Relaxed structures from a DFT study of one F atom on free-standing graphene with a divacancy whose 4 rim atoms are replaced by O

They can include metastable forms, forms that only their symmetry keeps from distorting, and reference structures, such as a clean host or a free molecule. Many lattices were held, and may come from another functional. Learned potentials proposed many of the starting structures, and made any amorphous part.

A sheet (66 C, 1 F and 4 O atoms), relaxed in r2SCAN+rVV10:
71
Lattice="14.7365 0 0 -7.3683 12.7622 0 0 0 14" pbc="T T F"
O 7.941 10.94 6.016
C 9.224 0.348 6.115
C 11.692 0.296 6.107
C 4.284 0.376 6.145
C 6.752 0.358 6.123
C 11.755 1.72 6.123
C 4.301 1.79 6.14
C 6.766 1.771 6.117
C 9.244 1.761 6.113
C 10.491 2.45 6.12
C 5.529 2.485 6.126
C 8.003 2.473 6.112
C 12.955 2.486 6.146
C 3.071 3.91 6.149
C 5.532 3.904 6.126
C 7.997 3.89 6.115
C 10.463 3.873 6.129
C 4.304 4.612 6.138
C 6.761 4.604 6.119
C 9.225 4.59 6.125
C 11.677 4.598 6.144
C 4.3 6.028 6.145
C 6.755 6.019 6.127
C 9.213 6.017 6.138
C 5.526 6.729 6.146
C 7.981 6.726 6.133
C 3.06 8.151 6.146
C 1.832 8.859 6.145
C 4.295 8.853 6.142
C 1.836 10.279 6.133
C 4.3 10.265 6.123
C 6.746 10.276 6.117
C 0.6 10.991 6.134
C 3.066 10.97 6.12
C 5.523 10.974 6.107
C -1.86 12.417 6.139
C 0.618 12.408 6.122
C 3.089 12.391 6.112
O 5.505 12.352 6.088
O 1.861 0.408 6.228
O -0.577 1.815 6.168
C 1.845 1.783 6.185
C 0.625 2.487 6.171
C 3.063 2.497 6.158
C -1.821 3.89 6.151
C 0.629 3.903 6.162
C -0.601 4.62 6.162
C 1.847 4.616 6.158
C -3.071 6.023 6.159
C -0.618 6.032 6.167
C 1.837 6.036 6.158
C -1.854 6.745 6.175
C 0.611 6.743 6.164
C 3.066 6.738 6.152
C 10.43 6.737 6.161
C 7.976 8.146 6.174
C -4.325 8.165 6.214
C -1.871 8.174 6.191
C 0.601 8.159 6.16
C 5.519 8.15 6.158
C -3.101 8.891 6.223
C -0.633 8.873 6.17
C 6.736 8.865 6.165
C -3.13 10.32 6.209
C -0.638 10.29 6.153
C -1.881 11.004 6.16
C -4.371 11.059 6.243
C -4.323 12.455 6.196
C 9.18 8.846 6.252
C -5.634 10.304 6.545
F -5.818 10.405 7.984

A sheet (66 C, 1 F and 4 O atoms), relaxed in r2SCAN+rVV10:
71
Lattice="14.7365 0 0 -7.3683 12.7622 0 0 0 14" pbc="T T F"
O -0.581 1.812 6.04
C 12.951 2.486 6.044
C -1.821 3.886 6.049
O 5.494 12.347 6.014
C 11.689 0.298 6.097
O 1.859 0.401 6.082
C 4.277 0.369 6.097
C 6.75 0.357 6.112
C 9.224 0.351 6.137
C 11.749 1.722 6.055
C 1.838 1.785 6.075
C 4.295 1.794 6.092
C 6.762 1.773 6.102
C 9.242 1.763 6.099
C 0.623 2.485 6.06
C 3.063 2.496 6.083
C 5.524 2.487 6.095
C 7.998 2.477 6.093
C 10.488 2.452 6.069
C 0.627 3.902 6.063
C 3.07 3.91 6.083
C 5.528 3.905 6.093
C 7.993 3.895 6.082
C 10.463 3.876 6.062
C -0.598 4.617 6.056
C 1.847 4.616 6.075
C 4.304 4.612 6.093
C 6.758 4.611 6.089
C 9.224 4.597 6.072
C 11.677 4.596 6.054
C -3.068 6.021 6.061
C -0.613 6.028 6.065
C 1.838 6.035 6.083
C 4.297 6.028 6.106
C 6.752 6.021 6.098
C 9.216 6.019 6.076
C -1.849 6.743 6.066
C 0.613 6.742 6.079
C 3.068 6.738 6.102
C 5.524 6.738 6.121
C 7.981 6.735 6.091
C 10.437 6.737 6.071
C 7.97 8.143 6.106
C -4.308 8.161 6.084
C -1.858 8.165 6.079
C 0.605 8.158 6.094
C 3.063 8.154 6.126
C -3.094 8.885 6.087
C -0.626 8.871 6.09
C 1.834 8.862 6.118
C 6.74 8.874 6.147
C 9.189 8.868 6.105
C -5.584 10.275 6.133
C -3.119 10.31 6.098
C -0.632 10.287 6.101
C 1.836 10.278 6.13
C -4.381 11.04 6.11
C -1.875 10.999 6.101
C 0.605 10.991 6.117
C -1.859 12.413 6.105
C 0.617 12.411 6.128
C -4.323 12.462 6.099
C 5.512 8.147 6.163
C 4.294 8.859 6.184
C 4.285 10.264 6.249
C 6.762 10.256 6.202
O 7.957 10.933 6.202
C 3.078 10.968 6.181
C 3.091 12.397 6.163
C 5.523 11.03 6.529
F 5.572 11.255 7.986

A sheet (66 C, 1 F and 4 O atoms), relaxed in r2SCAN+rVV10:
71
Lattice="14.7365 0 0 -7.3683 12.7622 0 0 0 14" pbc="T T F"
O 1.868 0.404 5.938
O -0.586 1.821 5.938
C 11.696 0.296 6.049
C 11.753 1.721 6.039
C 1.836 1.773 6.028
C 0.615 2.478 6.028
C 12.958 2.484 6.019
C -5.594 10.278 6.048
O 7.949 10.942 6
C -4.389 11.04 6.038
O 5.5 12.356 6.001
C -4.33 12.465 6.018
C 9.225 0.349 6.096
C 4.275 0.368 6.06
C 6.748 0.354 6.095
C 4.294 1.79 6.077
C 6.762 1.771 6.099
C 9.243 1.762 6.088
C 10.491 2.449 6.071
C 3.057 2.491 6.078
C 5.524 2.483 6.101
C 7.999 2.474 6.101
C -1.821 3.888 6.061
C 0.627 3.894 6.078
C 3.067 3.905 6.117
C 5.529 3.902 6.126
C 7.993 3.892 6.111
C 10.463 3.874 6.084
C -0.599 4.615 6.077
C 1.846 4.61 6.117
C 4.301 4.609 6.138
C 6.758 4.604 6.13
C 9.224 4.595 6.105
C 11.677 4.596 6.083
C -3.07 6.022 6.095
C -0.614 6.027 6.101
C 1.838 6.03 6.137
C 6.752 6.02 6.143
C 9.214 6.018 6.112
C -1.85 6.743 6.098
C 0.613 6.74 6.124
C 7.978 6.734 6.128
C 10.434 6.739 6.103
C 7.964 8.146 6.116
C -4.312 8.165 6.095
C -1.859 8.166 6.099
C 0.606 8.156 6.128
C -3.098 8.887 6.087
C -0.628 8.869 6.11
C 1.836 8.858 6.142
C 6.738 8.866 6.127
C 9.185 8.874 6.09
C -3.126 10.311 6.07
C -0.635 10.287 6.103
C 1.841 10.278 6.127
C 4.308 10.27 6.127
C 6.749 10.283 6.086
C -1.879 10.999 6.083
C 0.602 10.99 6.111
C 3.07 10.971 6.116
C 5.529 10.988 6.086
C -1.86 12.412 6.082
C 0.617 12.407 6.103
C 3.09 12.393 6.09
C 4.297 6.025 6.157
C 3.067 6.735 6.157
C 5.526 6.73 6.159
C 3.063 8.152 6.158
C 5.518 8.15 6.156
C 4.297 8.855 6.156
F 0.027 0.067 8.062

A sheet (66 C, 1 F and 4 O atoms), relaxed in r2SCAN+rVV10:
71
Lattice="14.7365 0 0 -7.3683 12.7622 0 0 0 14" pbc="T T F"
O 2.265 0.188 5.758
C -4.276 12.404 6.494
C -4.356 10.978 6.831
C -5.564 10.264 6.924
O 7.967 10.949 6.938
C 4.284 0.362 7.004
C -3.093 8.87 7.05
C 9.186 8.859 7.043
C -3.11 10.282 6.969
C 6.762 10.284 7.041
C -1.868 10.991 7.001
C 10.424 6.734 7.141
C 7.966 8.139 7.093
C -4.314 8.156 7.073
C -1.857 8.164 7.095
C 0.607 8.166 7.114
C 3.064 8.159 7.128
C 5.519 8.151 7.122
C -0.627 8.872 7.083
C 1.839 8.866 7.113
C 4.3 8.861 7.119
C 6.74 8.866 7.08
C -0.635 10.292 7.059
C 1.845 10.286 7.119
C 4.314 10.275 7.125
C 0.607 10.995 7.112
C 3.076 10.979 7.142
C 5.539 10.99 7.108
C -1.863 12.415 7.061
C 11.695 0.309 7.228
C 6.745 0.353 7.169
C 9.223 0.352 7.207
C 6.744 1.766 7.222
C 9.232 1.765 7.238
C 7.985 2.474 7.239
C 7.979 3.887 7.245
C 4.285 4.605 7.241
C 6.741 4.597 7.243
C 9.209 4.594 7.228
C 11.66 4.608 7.237
C -3.079 6.028 7.174
C -0.625 6.05 7.188
C 1.835 6.046 7.193
C 4.289 6.022 7.185
C 6.741 6.014 7.19
C 9.205 6.015 7.177
C 3.064 6.744 7.162
C 5.519 6.728 7.164
C 7.969 6.728 7.154
C -1.859 6.75 7.151
C 0.608 6.754 7.16
C 0.617 12.408 7.164
C 3.092 12.4 7.188
O 5.513 12.369 7.159
C 11.744 1.733 7.307
C 4.26 1.752 7.251
C 5.498 2.467 7.271
C 10.477 2.456 7.269
C -1.84 3.912 7.305
C 3.049 3.902 7.307
C 5.51 3.89 7.275
C 10.448 3.88 7.252
C 0.6 3.952 7.325
C -0.623 4.649 7.269
C 1.835 4.631 7.276
C 3.024 2.487 7.435
C 12.933 2.514 7.398
C 0.576 2.566 7.535
O -0.608 1.873 7.597
C 1.77 1.896 7.725
F 1.688 0.652 8.242
